DFT results

* WZrO₄ in I4₁/amd: r2SCAN+U free path beyond which half of the heat is carried at 300 K by the Boltzmann equation in r2SCAN+U 30.1 nm, share of the heat-carrying phonons' scattering that is by four-phonon collisions in r2SCAN+U at 300 K 4 %
* MnMgO₃ in R-3: r2SCAN+U free path beyond which half of the heat is carried at 300 K by the Boltzmann equation in r2SCAN+U 59.3 nm, share of the heat-carrying phonons' scattering that is by four-phonon collisions at 300 K by the Boltzmann equation in r2SCAN+U 3.8 %, rise in the lattice thermal conductivity in r2SCAN+U at 300 K with one isotope of each element 1.4 %
* MnPdPt2O6 in Cccm: r2SCAN+U free path beyond which half of the heat is carried at 300 K by the Boltzmann equation in r2SCAN+U 87.4 nm, share of the heat-carrying phonons' scattering that is by four-phonon collisions at 300 K by the Boltzmann equation in r2SCAN+U 3.2 %
* dicalcium cuprate in Immm: r2SCAN+U free path beyond which half of the heat is carried at 300 K by the Boltzmann equation in r2SCAN+U 17.9 nm, share of the heat-carrying phonons' scattering that is by four-phonon collisions at 300 K by the Boltzmann equation in r2SCAN+U 8.6 %
* Mg2VO3 in Fddd: r2SCAN+U free path beyond which half of the heat is carried at 300 K by the Boltzmann equation in r2SCAN+U 86.5 nm, share of the heat-carrying phonons' scattering that is by four-phonon collisions at 300 K by the Boltzmann equation in r2SCAN+U 3.9 %
* MoCu₃O₆ in P1: r2SCAN+U free path beyond which half of the heat is carried at 300 K by the Boltzmann equation in r2SCAN+U 15.4 nm, share of the heat-carrying phonons' scattering that is by four-phonon collisions at 300 K by the Boltzmann equation in r2SCAN+U 8.0 %
* Ti₂CuO₅ in C2/c: r2SCAN+U free path beyond which half of the heat is carried at 300 K by the Boltzmann equation in r2SCAN+U 17.3 nm, share of the heat-carrying phonons' scattering that is by four-phonon collisions at 300 K by the Boltzmann equation in r2SCAN+U 7.6 %
* Ba3Y2Cu2PtO10 in C2/m: r2SCAN+U free path beyond which half of the heat is carried at 300 K by the Boltzmann equation in r2SCAN+U 28.0 nm, share of the heat-carrying phonons' scattering that is by four-phonon collisions at 300 K by the Boltzmann equation in r2SCAN+U 7.7 %
* MoAlO₃ in P2₁/m: r2SCAN+U free path beyond which half of the heat is carried at 300 K by the Boltzmann equation in r2SCAN+U 114.9 nm, share of the heat-carrying phonons' scattering that is by four-phonon collisions at 300 K by the Boltzmann equation in r2SCAN+U 3.8 %
* V₃NbO₈ in Cm: r2SCAN+U free path beyond which half of the heat is carried at 300 K by the Boltzmann equation in r2SCAN+U 36.2 nm, share of the heat-carrying phonons' scattering that is by four-phonon collisions at 300 K by the Boltzmann equation in r2SCAN+U 6.9 %
* Mn₃Ag₄O₈ in R-3m: r2SCAN+U free path beyond which half of the heat is carried at 300 K by the Boltzmann equation in r2SCAN+U 34.5 nm, share of the heat-carrying phonons' scattering that is by four-phonon collisions at 300 K by the Boltzmann equation in r2SCAN+U 15.4 %
* RuNiNa₄O₆ in C2: r2SCAN+U free path beyond which half of the heat is carried at 300 K by the Boltzmann equation in r2SCAN+U 15.1 nm, share of the heat-carrying phonons' scattering that is by four-phonon collisions at 300 K by the Boltzmann equation in r2SCAN+U 9.3 %
* W₂SrO₆ in C2/m: r2SCAN+U free path beyond which half of the heat is carried at 300 K by the Boltzmann equation in r2SCAN+U 22.3 nm, share of the heat-carrying phonons' scattering that is by four-phonon collisions at 300 K by the Boltzmann equation in r2SCAN+U 6.0 %
* MnBiPbO₄ in P-42₁c: r2SCAN+U free path beyond which half of the heat is carried at 300 K by the Boltzmann equation in r2SCAN+U 20.3 nm, share of the heat-carrying phonons' scattering that is by four-phonon collisions at 300 K by the Boltzmann equation in r2SCAN+U 22.2 %
* MoBO₃ in P6₃22: r2SCAN+U free path beyond which half of the heat is carried at 300 K by the Boltzmann equation in r2SCAN+U 74.7 nm, share of the heat-carrying phonons' scattering that is by four-phonon collisions at 300 K by the Boltzmann equation in r2SCAN+U 3.0 %
* Cu3O2(BO3) in P21/c: r2SCAN+U free path beyond which half of the heat is carried at 300 K by the Boltzmann equation in r2SCAN+U 20.8 nm, share of the heat-carrying phonons' scattering that is by four-phonon collisions at 300 K by the Boltzmann equation in r2SCAN+U 11.1 %